Simulation summary

Calculations on a (010) slab of Sc6Au5Ag intermetallic (~7 Å thick ({110} of the parent cubic lattice)) with r2SCAN yield a density of electronic states g(E) within roughly 0.2 eV on either side of the Fermi level of 0.975 states/eV per atom.
Calculations on the point defect W_Ir in L12 TiIr3 in #221 (W doping level: 16.7%) with PBEsol yield a lattice parameter a of 3.859 Å, a mean distance between the dopant and its 12 nearest neighbours of 2.729 Å and a change in cell volume per atom of 2.009 %.
With r2SCAN+D3(BJ)-ATM, we obtain for the (110) surface of tetragonal Ta4Ru intermetallic in #87 (5.1 Å thick film) a density of electronic states g(E) within roughly 0.2 eV on either side of the Fermi level of 1.533 states/eV per atom.
With GAM, we obtain for Ba4Sn3O10 in I4/mmm a computed largest energy gap near the Fermi level of 1.681 eV and a computed energy separation between the highest filled and lowest empty states of 1.681 eV.
With r2SCAN, we obtain for the (001) surface of orthorhombic Sc6Ru5Sn intermetallic in #71 (20.3 Å thick film) a density of electronic states g(E) within roughly 0.2 eV on either side of the Fermi level of 0.627 states/eV per atom.
With PBEsol, we obtain for a (010) slab of iron zirconium silicide (Fe2Zr3Si4) (approximately 8 Å thick, indexed in the unit cell of the ordered structure) a density of electronic states g(E) within roughly 0.2 eV on either side of the Fermi level of 0.700 states/eV per atom, a spin polarization around the Fermi energy of -16.59 % and a max. atomic spin moment ms of 1.885 μB.
Calculations on the point defect Fe_Ta (site 2 of 2) in 4Hb-tantalum diselenide in #194 (1 of 12 replaced) with BEEF-vdW (remark: doubtful: it includes the strain energy of another functional's geometry) yield a substitutional energy of 1.47 eV.
Calculations on tetragonal barium palladium aluminum silicide (BaPdAlSi2) in #119 with PBEsol yield a density of electronic states g(E) within roughly 0.4 eV on either side of the Fermi level of 0.280 states/eV per atom.
Calculations on a neutral Mo vacancy in Ta3Mo2 in R-3m (35-atom cell) with r2SCAN yield a density of electronic states g(E) within roughly 0.4 eV on either side of the Fermi level of 0.735 states/eV per atom.
Calculations on the (101) surface of tetragonal barium aluminum telluride (BaAl2Te4) in #125 (5.2 Å thick film) with r2SCAN yield a computed energy gap of 2.45 eV.
Calculations on a neutral C vacancy (next to 3 Mo and 3 W) in W3MoC4 in P-6m2 (32-atom cell, from the pure elements) with LDA (remark: doubtful: it includes the strain energy of another functional's geometry) yield an E_f of 2.79 eV.
Calculations on a (110) film of CaScZnGa (about 7 Å thick) with HSE06 yield a computed energy gap of 0.00 eV.